Computed values

MoZrSe4 in P-6m2, ε_biax = +1% in the (0001) plane by rev-vdW-DF2 -> relative change in the (0001) interplanar spacing -0.474 %
MnB2 in P6/mmm, ε_biax = -1.5% in the (0001) plane by GGA-PBEsol -> relative change in the (0001) interplanar spacing 1.257 %
ε-TaN in P-62m, ε_biax = +1% in the (0001) plane by GGA-PBEsol -> relative change in the (0001) interplanar spacing -0.458 %
SnGe in P3m1, ε_biax = -1% in the (0001) plane by r²SCAN -> relative change in the (0001) interplanar spacing 0.360 %